First-principles data

Formula & System & Theory & Remark & Result \\
\hline
gaseous RhFCl⁺ & triplet, cation of: chlorofluororhodium & ωB97X-D3(BJ) & a ground state's spin is unsure & harmonic vibrational wavenumber (mode 1 of 4, in increasing order) 126 cm⁻¹; harmonic vibrational wavenumber (mode 2 of 4, in increasing order) 128 cm⁻¹; harmonic vibrational wavenumber (mode 3 of 4, in increasing order) 494 cm⁻¹; harmonic vibrational wavenumber (mode 4 of 4, in increasing order) 751 cm⁻¹ \\
amorphous In-Zn oxide (In:Zn = 1:3) & Zn atom (bonded to 4 O at 1.93 to 2.07 Å), defect-free, quenched sample 1 & r2SCAN with semicore states & such values missed their lab check; a learned potential made the glass & ⁶⁷Zn NQCC (C_Q) 12.7 MHz \\
clean W(100) surface & one impact of a neutral 8 eV He atom, normal incidence, impact parameters 1.86 and 1.91 Å to two top-layer W atoms, slab at 0 K, depth measured from the topmost host atom, positive inward & r2SCAN molecular dynamics & one trajectory, not a mean & depth of the impinging particle after 0.7 fs of simulation time -2.97 angstrom; depth of the impinging particle after 4 fs of simulation time -2.32 angstrom; depth of the impinging particle after 7.4 fs of simulation time -1.67 angstrom; depth of the impinging particle after 10.9 fs of simulation time -1.03 angstrom; depth of the impinging particle after 14.7 fs of simulation time -0.38 angstrom; depth of the impinging particle after 19.3 fs of simulation time 0.25 angstrom \\
ZnMe2 adsorbed on amorphous InGaZnO4 with 6.9 OH per nm² & molecular adsorbate, areal density 0.86 nm⁻² & ωB97M-V//r2SCAN+rVV10 & not checked against measurements; one small patch, and a learned potential made the glass; the surface is metastable, as it has a lower form & E$_{ad}$ (negative values indicate attraction to the surface) -0.95 eV \\
tetramethylethylenediamine adsorbed on α-cristobalite SiO2(101) with 4.9 single silanols per nm² & molecular adsorbate, areal density 0.61 nm⁻² & r2SCAN+rVV10 & - & slab deformation energy 0.42 eV; deformation energy of the adsorbate 0.04 eV; ΔE$_{int}$ of the deformed adsorbate and slab -1.87 eV; adsorption energy contribution from nonlocal vdW correlation -0.35 eV \\
an isolated pair of neutral Zr and Sb atoms & lowest electronic state found, head-on collision, by centre-of-mass energy & scalar-relativistic r2SCAN & not checked against measurements; r2SCAN's free Zr atom has a configuration that isn't the lowest in CCSD(T) & distance of closest approach at 1 eV 2.054 angstrom; distance of closest approach at 3 eV 1.966 angstrom; distance of closest approach at 10 eV 1.778 angstrom; distance of closest approach at 30 eV 1.532 angstrom; distance of closest approach at 100 eV 1.226 angstrom \\
the reaction SiCl2SiCl3* → SiCl3* + SiCl2* on Sc/Si-terminated ScSi(010) (axes c < a < b) & - & RPBE//rev-vdW-DF2 & a bond is so stretched that an adsorbate may be little more than its pieces; only an estimate, as no saddle converged; further bonds break past the saddle & E$_{TS}$ − E$_{IS}$, with the adsorbed reactant as initial state 0.00 eV \\
pair of neutral As and Sn atoms in vacuum & lowest state found, E(AB) − E(A) − E(B) & scalar-relativistic LDA & not checked against measurements & V(r = 0.3 Å) 9915.9 eV; V(r = 0.35 Å) 6688.3 eV; V(r = 0.4 Å) 4730.0 eV; V(r = 0.45 Å) 3337.6 eV; V(r = 0.5 Å) 2387.9 eV; V(r = 0.6 Å) 1327.5 eV \\
e + NBr → N+ + Br- + e (ion-pair production, gas phase) & - & B2GP-PLYP-D3(BJ)//ωB97X-D3(BJ) & not checked against measurements & thermochemical onset at 0 K 13.30 eV \\
gas-phase ion-pair formation e⁻ + TaCl(NMe2) → TaCl⁺ + NMe2⁻ + e⁻ & - & ωB97M-V//ωB97X-D3(BJ) & not checked against measurements; a ground state's spin is unsure; spin-contaminated & thermochemical onset at 0 K 11.33 eV \\
non-crystalline In–Ga–Zn oxide with [In]:[Ga]:[Zn] = 1:3:6 & O atom (bonded to 2 Ga and 1 Zn; 3.31 Å from the defect) at an O vacancy (charge +2; the missing O was bonded to 1 Ga and 3 Zn; nearest metals Zn at 2.0 Å, Zn at 2.5 Å, Zn at 2.7 Å, Ga at 2.8 Å and Ga at 3.1 Å) & r²SCAN & not checked against measurements; a learned potential made the glass; includes a lasting rearrangement of the glass; without the cell's charged background, about 0.2 eV higher per unit of positive charge; with the core hole its sign may differ & ΔE$_B$(O 1s, initial state) with respect to the pristine-film O average -0.14 eV; initial-state O 1s core-level shift (CLS) from the same atom's binding energy in the pristine structure -0.06 eV \\
gallium nitride & interstitial tungsten atom, spin-polarized, total moment 0 μB at charge state +4 and 1 μB at charge state +3, not the lowest-energy structure but a metastable one at charge state +4 & HSE & - & (+4/+3) CTL above the VBM 0.88 eV; (+4/+3) CTL below the CBM 2.33 eV \\
interstitial H near the interface of amorphous ZrO2 on amorphous Al2O3 & 1.7 Å into the amorphous Al2O3 from interface 1, bonded to 1 O at charge +1, bonded to 1 Al at charge -1 & HSE & one site in one model & M$_{tot}$ (spin) for charge state -1 0.00 μ_B; d$_{min}$ of the H atom (bond to Al, q = -1) 1.611 angstrom; intrinsic atomic orbital (IAO) partial charge of H in charge state -1 -0.23 e \\
silicon & selenium–vacancy pair, Q = -1, S = 1/2, point group ~Cs & r2SCAN on HSE06 geometries & sensitive to the k-mesh & combined contribution of all selenium atoms to the net spin magnetisation 0.01 electrons; combined contribution of all silicon atoms to the net spin magnetisation 0.99 electrons \\
reaction Al(Me-amd)* → Al* + Me-amd* on Al/Ir-terminated IrAl(110) & Me-amd: N,N'-dimethylacetamidinate & harmonic transition-state theory on optB88-vdW//rev-vdW-DF2 & the same calculation in rev-vdW-DF2 missed its lab check on barriers; the saddle has no imaginary mode on a rigid slab; DFT didn't follow the whole path & log10 of the forward rate constant in s⁻¹ at 200 °C -3.1; log10 of the forward rate constant in s⁻¹ at 300 °C -0.7; log10 of the forward rate constant in s⁻¹ at 400 °C 0.9; log10 of the reverse reaction rate per site in s⁻¹ at unit coverages and 300 °C 11.0 \\
gas-phase reaction [CdF2]2 → 2 CdF2 & - & ωB97M-V//PBE0-D3(BJ) & not checked against measurements & dissociation enthalpy at 298 K 140.9 kJ mol⁻¹; reaction Gibbs energy, Δ$_r$G, at T = 298 K and p = 1 bar 102 kJ mol⁻¹; reaction Gibbs energy, Δ$_r$G, at T = 500 K and p = 1 bar 74 kJ mol⁻¹; reaction Gibbs energy, Δ$_r$G, at T = 700 K and p = 1 bar 45 kJ mol⁻¹ \\